Ag1 H4 Na3 (Pmn21, no. 31) by DFT-HSE06 -> computed least direct gap 3.55 eV, computed band gap with spin-orbit coupling 3.54 eV
Eu2 K1 O6 Ta1 (C2/m, no. 12) by DFT-r2SCAN -> computed least direct gap 0.37 eV, computed band gap with spin-orbit coupling 0.33 eV
As2 Cs2 Hg1 K2 (R-3m, no. 166) by DFT-HSE06 -> computed least direct gap 1.49 eV, computed band gap with spin-orbit coupling 1.30 eV, computed least direct gap with spin-orbit coupling 1.40 eV
Bi2 Br1 O4 Pr1 (P4/mmm, no. 123) by DFT-HSE06 (remark: 4f levels left out) -> computed least direct gap 2.81 eV, computed band gap with spin-orbit coupling 1.93 eV, computed least direct gap with spin-orbit coupling 2.67 eV
C36H36N2O3Zn (C2, no. 5) by DFT-HSE06 -> computed least direct gap 2.67 eV, computed band gap with spin-orbit coupling 2.67 eV
Cr1 S3 Si1 (R-3, no. 148) by DFT-HSE06 -> computed least direct gap 2.53 eV
Cs2KUS4 (P2/m) by DFT-HSE06 -> computed least direct gap 2.24 eV
Mg1 Na2 Se4 Sn1 (C2, no. 5) by DFT-HSE06 -> computed least direct gap 2.36 eV, computed band gap with spin-orbit coupling 2.27 eV, computed least direct gap with spin-orbit coupling 2.27 eV
K1 O8 Se2 Tb1 (P-3, no. 147) by DFT-HSE06 (remark: 4f levels left out) -> computed least direct gap 6.08 eV
Ce2 Na3 Np1 Se6 (C2/m, no. 12) by DFT-HSE06 -> computed least direct gap 2.20 eV
Cs2KCmI6 (Fm-3m, no. 225) by DFT-HSE06 -> computed least direct gap 4.31 eV, computed band gap with spin-orbit coupling 3.86 eV
Al1 Ga3 P4 (P-43m, no. 215) by DFT-HSE06 -> computed least direct gap 2.31 eV, computed band gap with spin-orbit coupling 2.27 eV
Bi1 Cs2 P1 Sr2 (P4mm, no. 99) by r2SCAN+rVV10 -> computed least direct gap 1.40 eV, computed band gap with spin-orbit coupling 1.03 eV
Li6 Se6 U1 (R-3m, no. 166) by DFT-HSE06 -> computed least direct gap 1.67 eV, computed band gap with spin-orbit coupling 1.35 eV, computed least direct gap with spin-orbit coupling 1.46 eV
Fr1 K1 Na1 Sb1 (P-3m1, no. 164) by DFT-HSE06 -> computed least direct gap 0.82 eV, computed band gap with spin-orbit coupling 0.63 eV, computed least direct gap with spin-orbit coupling 0.63 eV
Ag2SnSe3 (Cmc21) by DFT-HSE06 -> computed least direct gap 0.69 eV, computed band gap with spin-orbit coupling 0.61 eV, computed least direct gap with spin-orbit coupling 0.61 eV; vs experimental value: Ag2SnSe3 (phase not stated): band gap = 0.84 eV (77 K, photoelectric measurements)
Br8 Pa1 Sn2 (C2/m, no. 12) by DFT-HSE06 -> computed least direct gap 2.95 eV
Np1 O8 Rb3 Y3 (R-3m, no. 166) by r2SCAN+U -> computed least direct gap 2.35 eV, computed band gap with spin-orbit coupling 2.13 eV
Cd1 Co2 Se4 (Fd-3m, no. 227) by DFT-r2SCAN -> computed least direct gap 0.81 eV
RbSb2Se4 (P-1) by r2SCAN+rVV10 -> computed least direct gap 1.59 eV, computed band gap with spin-orbit coupling 1.20 eV
Ni1 O3 Rb3 (C2/m, no. 12) by r2SCAN+U -> computed least direct gap 1.71 eV
C16H12FeN8 (C2/c, no. 15) by DFT-HSE06 -> computed least direct gap 3.38 eV, computed band gap with spin-orbit coupling 3.38 eV
FrGdCdTe3 (Cmcm) by DFT-HSE06 -> computed least direct gap 2.27 eV, computed band gap with spin-orbit coupling 1.88 eV
Br5 Cs2 I1 Pa1 (I4mm, no. 107) by DFT-HSE06 -> computed least direct gap 3.34 eV